{"compound": "GdSc3O6", "space_group": "P21/c", "method": "r2SCAN", "crystal density [g cm⁻³]": 5.23, "formation energy with respect to competing phases [meV per atom]": 29, "cohesive energy [eV atom⁻¹]": 7.11}
{"compound": "Bi₅Ru₃", "space_group": "Cmce", "method": "r2SCAN+rVV10", "cell volume per atom [Å3/atom]": 25.9}